| Crystal | Space group | Case | Method | Remark | Result |
|---|---|---|---|---|---|
| monoclinic InAl3As2P2 | C2 | - | PBEsol | - | mean P–neighbor distance (4 nearest neighbors) 2.418 angstrom; mean As–neighbor distance (4 nearest neighbors) 2.493 angstrom |
| hexagonal NaMo3S3 | P6_3/m | - | SevenNet-0+D3(BJ) (machine-learned potential) | - | E_f -0.9 eV/atom |
| cubic Na6MnCl8 | Fm-3m | neutral v_Cl center (5-fold site), supercell size: 30 atoms | PBE | - | calculated max. energy gap near E_F 1.500 eV; calculated gap between the highest occupied and lowest unoccupied levels 0.119 eV |
| BiSbTe3 | C2/m | - | r2SCAN+D3(BJ) | doubtful: it includes the strain energy of another functional's geometry | E_f -0.2 eV/atom |
| trigonal GeMg2Se3(11-20) slab | P-3m1 | film 7.9 angstroms in thickness | PET-OMAD-S (machine-learned potential) | - | surface formation energy 0.5 J/m² |
| rhombohedral Ga2AlInO6 | R3 | Cd_Ga center (site 2 of 2), 1 out of 8 | PBEsol | - | energy of substitution 3.9 eV |
| cubic NiCu2 | Fm-3m | - | PBE | - | unit-cell parameter a 5.493 angstrom; D_calc 7.447 g/cm3; mean distance to the closest neighbouring atom 2.378 angstrom; minimum distance between any two atoms 2.378 angstrom |
| ε-Cu3Sn | Pmmn | (100) surface, 4.3 Å film | LDA | - | N(E) within ~0.2 eV of E_F 0.524 states/eV per atom |